m-hafnium dioxide, substitutional Y on the Hf site adjacent to substitutional S on the O site (Y_Hf–S_O), charge +1, on the O site with 3 Hf at 2.04 to 2.14 Å, atom: Y with 6 O at 2.12 to 2.32 Å and 1 S at 2.71 Å, part of the defect by r2SCAN ΔSCF (remark: such values missed their lab check, which had only other elements) -> Y 3d core-level binding energy shift relative to substitutional Y on the Hf site in charge state -1 0.80 eV, initial-state term of ΔE_B(Y 3d) (reference: Y on the Hf site, defect charge -1) 0.88 eV, final-state contribution to the Y 3d core-level shift relative to Y on the Hf site in charge state -1 -0.08 eV
m-zirconium oxide, missing O atom adjacent to substitutional Y on the Zr site (v_O–Y_Zr), charge +1, on the O site with 3 Zr at 2.05 to 2.16 Å, atom: Y with 6 O at 2.16 to 2.31 Å, part of the defect by PBEsol ΔSCF on r2SCAN geometries (remark: such values missed their lab check, which had only other elements) -> Y 3d core-level binding energy shift relative to substitutional Y on the Zr site in charge state -1 0.76 eV
α-Al2O3 (R-3c), La on Al's site next to Y on Al's site, charge 0, atom: Y with 10 O at 2.04 to 3.06 Å, part of the defect by r2SCAN ΔSCF (remark: such values missed their lab check, which had only other elements) -> Y 3d core-level binding energy shift relative to substitutional Y on the Al site in charge state 0 0.09 eV, initial-state term of ΔE_B(Y 3d) (reference: Y on the Al site, defect charge 0) 0.15 eV, final-state contribution to the Y 3d core-level shift relative to Y on the Al site in charge state 0 -0.06 eV
alpha-SnO (P4/nmm), Y on Sn's site next to interstitial H, charge 0, atom: Y with 1 H at 2.06 Å and 4 O at 2.22 to 2.23 Å, part of the defect by HSE06 ΔSCF on r2SCAN geometries (remark: such values missed their lab check, which had only other elements) -> Y 3d core-level binding energy shift relative to substitutional Y on the Sn site in charge state +1 -0.87 eV
fluorite calcium fluoride, H in an interstitial position adjacent to substitutional Y on the Ca site (H_i–Y_Ca), charge 0, atom: Y with 1 H at 2.21 Å and 8 F at 2.28 to 2.40 Å, part of the defect by r2SCAN ΔSCF (remark: such values missed their lab check, which had only other elements) -> Y 3d core-level binding energy shift relative to substitutional Y on the Ca site in charge state +1 -1.27 eV, initial-state term of ΔE_B(Y 3d) (reference: Y on the Ca site, defect charge +1) -0.81 eV, final-state contribution to the Y 3d core-level shift relative to Y on the Ca site in charge state +1 -0.46 eV
cubic yttrium(III) oxide (Ia-3, No. 206), O self-interstitial adjacent to substitutional Al on the Y site (O_i–Al_Y), charge -2, on the Y site with 6 O at 2.25 to 2.33 Å, atom: Y with 7 O at 2.22 to 2.52 Å, 2.2 Å from the defect by HSE06 ΔSCF on r2SCAN geometries (remark: such values missed their lab check, which had only other elements) -> Y 3d binding energy shift with respect to the corresponding site in the pristine bulk -0.50 eV, ΔE_B(Y 3d) relative to the perfect-crystal Y site average -0.53 eV